DFT results

| compound | symmetry | system | theory | remark | result |
|---|---|---|---|---|---|
| TiSeS₄ | P2/m, No. 10 | biaxially strained by -3.6% in the (100) plane | r2SCAN0 | - | theoretical band gap 1.74 eV |
| Hf₂CuCo₃ | P6₃/mmc, No. 194 | - | PET-OMat-S (machine-learned potential) | - | shear modulus (Hill average) 44.79 GPa; Young's modulus (Hill average) 122.9 GPa; elastic constant C11 249.7 GPa; elastic constant C12 107.6 GPa; elastic constant C13 123.4 GPa; elastic constant C33 229.8 GPa |
| ScB₃N₄ | P4̄3m, No. 215 | - | HSE06 | - | density 3.576 g/cm³; mean distance to the nearest neighbour 1.689 Å; lattice constant a 3.957 Å; mean distance from the B site to its 4 nearest neighbours 1.656 Å |
| Pd₂AuIn | P4/mmm, No. 123 | - | HSE06 | without LO-TO splitting | highest zone-center phonon 179 cm⁻¹ |
| NiGa₂P₃ | Cm, No. 8 | - | PET-OMat-S (machine-learned potential) | - | shear modulus (Hill average) 20.57 GPa; Young's modulus (Hill average) 56.84 GPa; Poisson's ratio (Hill average) 0.382; longitudinal speed of sound in a polycrystal 5.048 km/s; transverse speed of sound in a polycrystal 2.210 km/s; elastic Debye temperature 277.8 K |
| B2 SrTe | - | - | M06-SX | - | electron effective mass 0.33 electron masses |
| WMoIrRh | Pmmm, No. 47 | - | PBEsol | - | bulk modulus 332 GPa |
| RbYIn₂I₆ | R3, No. 146 | - | PBEsol | - | volume 45.5 Å³ per atom |
| HfZr2Cu | P4/mmm | - | PBEsol | - | formation energy -0.10 eV per atom |
| Sc₂MnAlO₆ | R3, No. 146 | - | PBEsol | - | theoretical band gap 0.00 eV |
| Ti₂SiN | R3̄m, No. 166 | - | PBEsol | - | elastic Debye temperature 485.9 K |
| Mn₂AlB₂ MAB phase | Cmmm, No. 65 | biaxially strained by -1.2% in the (001) plane | PBEsol | - | magnetic moment 0.13 μB per atom |
| MoCo3Si5 | I-4m2 | - | HSE06 | - | formation energy -0.25 eV per atom |
| CdPbHg4Se2Te4 | C2 | - | MACE-MPA-0+D3(BJ) (machine-learned potential) | doubtful: it relaxed to a cell whose proportions differ from the given one's by over 8% | formation energy -0.18 eV per atom |
| Ca₂BiI | R3̄m, No. 166 | - | PBEsol | - | lowest optical phonon at the zone centre (negative if imaginary) 46.28 cm⁻¹ |
| FeCo8 | I4/mmm | - | PBEsol | - | magnetic moment 1.71 μB per atom |